Calculated properties

| Compound | System | Method | Remark | Free energy of the third activated complex (H transfer) relative to the sum of the individual reactant free energies at 25 °C [kJ mol⁻¹] | Gibbs free energy of the fourth transition state (Si-N bond cleavage) relative to the separated reactants at 25 °C [kJ mol⁻¹] |
|---|---|---|---|---|---|
| the aqueous cleavage of the Si-N bond of Si(NH2)2(OH)-NH2 (a cluster model of silicon nitride) by F⁻ | 3 further explicit waters, etchant at 1 mol/L, associative path | PBE0-D3(BJ)/SMD//B3LYP-D4 | this method missed its lab check; in ωB97M-V/SMD it lies below a neighboring minimum, so is no barrier from that side | 29.3 | 30.6 |